Calculated properties

LDA gives a substitutional Sb impurity at the Se site (Sb_Se) (site 1 of 3) in Ga4Se3S (P3m1, no. 156) (+2% biaxial strain in the (0001) plane, 1/12 doping) (remark: doubtful) a net spin magnetic moment per cell of 0.197 μB and a largest on-site spin moment of 0.073 μB.
r2SCAN gives a substitutional Ag impurity at the Mg site (Ag_Mg) in ZnMgO2 (P-4m2, no. 115) (site fraction 1/8) a net spin magnetic moment per cell of 1 μB and a largest on-site spin moment of 0.321 μB.